First-principles data

Task: estimate the r2SCAN result for Cr2MnMo6W3 [No. 44].
Answer: mean density of states in a window of roughly ±0.4 eV centred on EF 0.643 states/eV per atom, frequency of the highest optical mode at Γ in the computed cell 287.1 cm⁻¹ and excess enthalpy over a mechanical mixture of F-43m WMo2Cr and F-43m WMo2Mn -6.195 meV per atom

Task: estimate the rMGGAC result for RbKTl2In4Te4 [C2/m].
Answer: mean density of states in a window of roughly ±0.4 eV centred on EF 0.249 states/eV per atom